Computed values

Pb2(C2O4)Cl2 in C2/m, No. 12
functional: DFT (r2SCAN)
quadrupole coupling size (O): 7.48 MHz
highest NQR line (O): 2.13 MHz
field gradient Vzz (Cl): -3.73 ×10²¹ V/m²
field gradient's asymmetry (Cl): 0.13
quadrupole coupling size (Cl): 7.37 MHz
highest NQR line (Cl): 3.69 MHz

Ba2SrPt in Pnna, No. 52
functional: DFT (r2SCAN)
quadrupole coupling size (Sr): 44.1 MHz
highest NQR line (Sr): 7.32 MHz

C9H11ClCu2O10 in Cmcm, No. 63
functional: r²SCAN+rVV10
quadrupole coupling size (Cl): 5.43 MHz
highest NQR line (Cl): 2.72 MHz

ZrNbHgC in P-3m1, No. 164
functional: DFT (r2SCAN)
quadrupole coupling size (Nb): 35.1 MHz
highest NQR line (Nb): 5.85 MHz

C8H8BrNO2 in P21/c, No. 14
functional: r²SCAN+rVV10
quadrupole coupling size (Br): 547 MHz
highest NQR line (Br): 275 MHz

TiPt6Al in P4/mmm, No. 123
functional: DFT (r2SCAN)
quadrupole coupling size (Al): 0.255 MHz
highest NQR line (Al): 0.077 MHz

Ag3(AsF6)I2 in C2/m, No. 12
functional: r²SCAN+rVV10
quadrupole coupling size (I): 347 MHz
highest NQR line (I): 104 MHz

Ca2Au3Al4Ge2 in Cmmm, No. 65
functional: DFT (r2SCAN)
quadrupole coupling size (Ge): 33.7 MHz
highest NQR line (Ge): 5.59 MHz

RbKGeTeSe2 in C2/m
functional: r²SCAN+rVV10
quadrupole coupling size (K): 2.25 MHz
highest NQR line (K): 1.22 MHz
field gradient Vzz (Ge): -7.29 ×10²¹ V/m²
field gradient's asymmetry (Ge): 0.71
quadrupole coupling size (Ge): 34.6 MHz
highest NQR line (Ge): 5.52 MHz

Co2TiSn in P63/mmc, No. 194
functional: DFT (r2SCAN)
quadrupole coupling size (Ti): 44.4 MHz
highest NQR line (Ti): 9.52 MHz
field gradient Vzz (Sn): -2.59 ×10²¹ V/m²
field gradient's asymmetry (Sn): 0.00

La3CuAu2In3 in P-62m, No. 189
functional: DFT (r2SCAN)
quadrupole coupling size (In): 108 MHz
highest NQR line (In): 17.9 MHz

SrMnO2Cl in Cmcm, No. 63
functional: r²SCAN+U
quadrupole coupling size (Mn): 87.0 MHz
highest NQR line (Mn): 26.0 MHz
field gradient Vzz (O): -3.26 ×10²¹ V/m²
field gradient's asymmetry (O): 0.36
quadrupole coupling size (O): 2.02 MHz
highest NQR line (O): 0.591 MHz

Hf2Ge in I4/mcm, No. 140
functional: DFT (r2SCAN)
quadrupole coupling size (Ge): 59.6 MHz
highest NQR line (Ge): 9.93 MHz

SrCaAg10 in Pmmm, No. 47
functional: DFT (r2SCAN)
quadrupole coupling size (Ca): 2.26 MHz
highest NQR line (Ca): 0.485 MHz

ScTiRh2 in P4/mmm, No. 123
functional: DFT (r2SCAN)
quadrupole coupling size (Ti): 3.19 MHz
highest NQR line (Ti): 0.684 MHz
field gradient Vzz (Rh): 2.63 ×10²¹ V/m²
field gradient's asymmetry (Rh): 0.39

TaNbRhCu in Pmmm, No. 47
functional: DFT (r2SCAN)
quadrupole coupling size (Nb): 6.12 MHz
highest NQR line (Nb): 1.02 MHz
field gradient Vzz (Rh): -3.97 ×10²¹ V/m²
field gradient's asymmetry (Rh): 0.21
field gradient Vzz (Cu): -1.34 ×10²¹ V/m²
field gradient's asymmetry (Cu): 0.22